Simulation summary

| formula | system | theory | remark | result |
|---|---|---|---|---|
| alpha-quartz GeO₂ | P_Ge center, ground-state configuration in each charge state | r²SCAN | not checked against measurements | relaxation volume (charge +1, Fermi level at the valence band top) -10.4 Å³; relaxation volume (charge +1, Fermi level at the conduction band bottom) -3.8 Å³; slope of the formation energy with tensile biaxial strain in the (001) plane (charge +1, Fermi level at the valence band top) 40 meV/%; slope of the formation energy with tensile strain under uniaxial stress along [100] (charge +1, Fermi level at the valence band top, minimum over orientations) 1 meV/%; slope of the formation energy with tensile strain under uniaxial stress along [100] (charge +1, Fermi level at the valence band top, maximum over orientations) 20 meV/% |
| glassy InGaZnO₄ | O atom (bonded to 1 In, 1 Ga and 1 Zn; 3.14 Å from the defect) at an O vacancy (charge 0; the missing O was bonded to 1 In, 1 Ga and 1 Zn; nearest metals Zn at 1.6 Å, Ga at 1.9 Å, In at 1.9 Å, Ga at 2.6 Å and Ga at 3.0 Å) | r²SCAN | not checked against measurements; a learned potential made the glass; with the core hole its sign may differ | initial-state O 1s binding-energy shift (relative to its element's mean in the defect-free film) -0.17 eV; initial-state O 1s binding-energy shift (relative to the same atom without the defect) -0.07 eV |
| isolated neutral Pd–Pt atom pair | lowest-lying state found, taken as positive with the positive pole at Pt | scalar-relativistic r2SCAN | - | dipole moment (0.9 Å apart) 0.89 D; dipole moment (1 Å apart) 1.37 D; dipole moment (1.1 Å apart) 1.84 D; dipole moment (1.2 Å apart) 0.52 D; dipole moment (1.3 Å apart) -0.05 D; dipole moment (1.4 Å apart) 0.24 D |
| low-cristobalite SiO₂ (101) facet terminated by single silanols at 4.9/nm² | surface O atom (bonded to Si, and to Hf of the adsorbate; 0.3 Å below the adsorbate-free surface's top heavy atom) beside the adsorbed product of the step O-Hf(C5H5)(NMe2)2* + MeOH → O-Hf(C5H5)(NMe2)(OMe)* + HNMe2 (earlier: HfCp(NMe2)3 binds at O-H and loses NMe2 as HNMe2), coverage = 0.61/nm2 | r2SCAN+rVV10 | the product may have lower forms | bond length O-Si 1.59 Å; bond length O-Hf (to the adsorbate) 1.96 Å |